| crystal | space group | system | theory | remark | result |
|---|---|---|---|---|---|
| InN | F-43m | Zr on In's site, in equilibrium with the phases into which the crystal would decompose | r2SCAN with HSE06 band edges | further charges may be stable; Its formation energy is below zero at every Fermi level, so either the crystal takes up this defect in bulk, or a competing phase that would limit it isn't listed | defect formation energy E^f for a mid-gap Fermi level -0.88 eV |
| α-tin monoxide | - | cobalt dissolved at low concentration | r2SCAN+rVV10 | it replaces Sn | dissolution energy at saturation 1.34 eV; change in volume on solute incorporation -2.8 Å³ per solute atom; magnetic moment of the solute atom 2.5 μ_B |
| aluminum selenide | No. 9 | Se_{Al}, 4a position with (x, y, z) = (0, 0.07, 0) | r2SCAN with HSE06 band edges | further charges may be stable | number of unpaired spins in charge state 0 1; number of unpaired spins in charge state -1 0.00; number of unpaired spins in charge state -3 0.00 |
| Zr2Pt2GaBi | I-42d | O on Bi's site | r2SCAN with HSE06 band edges | - | number of unpaired spins in charge state 0 1; number of unpaired spins in charge state -1 0.00; number of unpaired spins in charge state -2 1; number of unpaired spins in charge state -3 0.00 |
| ordered Hf0.5Zr0.5O2 | No. 7 | (V_{Hf}–Si_{Hf}) defect complex, compositionally ordered alloy | HSE06 hybrid DFT | the host may rearrange around Si_Hf–v_Hf(-1); Si_Hf–v_Hf(-4) may not be converged | (−1/−4) level relative to the valence band maximum 1.82 eV; (−1/−4) level's depth below the conduction band minimum 3.76 eV |
| Cr3Al | Pm-3n | (100) surface, ending in half a plane of Cr over Cr2Al | r2SCAN meta-GGA | - | surface formation energy 1.81 J/m2 |
| MgTi2O2(PO4)2 | No. 14 | N_{O}, atomic position 4e: 0.26, 0.51, 0.18 | HSE06 hybrid DFT | - | (+1/0) level relative to the valence band maximum 1.51 eV; (+1/0) level's depth below the conduction band minimum 3.55 eV; (0/−1) level relative to the valence band maximum 2.31 eV; (0/−1) level's depth below the conduction band minimum 2.76 eV |
| Bi25GaO39 | No. 1 | Si_{Ga} | r2SCAN with HSE06 band edges | - | (+1/−1) level relative to the valence band maximum 3.07 eV; (+1/−1) level's depth below the conduction band minimum 0.35 eV |
| YV0.25Al0.75O3 | No. 62 | random substitutional alloy | r2SCAN+U | - | average V–O bond length 2.00 Å; average Al–O bond length 1.92 Å |
| Ca3In2Si3O12 garnet | - | V_{Ca} | r2SCAN with HSE06 band edges | further charges may be stable | emission FWHM at 300 K for electron capture in charge state -1 0.75 eV |
| alpha-triphosphorus pentanitride | No. 15 | V_{N}, 8f site at (0.13, 0.36, 0.19) | DD-RSH-CAM | further charges may be stable | (−2/−3) level relative to the valence band maximum 6.25 eV; (−2/−3) level's depth below the conduction band minimum 0.17 eV |
| molybdenum disulfide | No. 194 | zirconium hopping between interstitial positions, bulk 2H, q = +2, unpaired electrons: 2 | HSE06 hybrid DFT | r2SCAN's barrier changed by -0.22 eV from the smaller supercell to the larger, so it may not be converged in the cell's size; The lowest form's or the saddle's largest moves, in the smaller cell and then in HSE06, add up to over 0.8 Å, so HSE06's value is less sure | barrier to migration along the (0 0 1) plane 1.11 eV |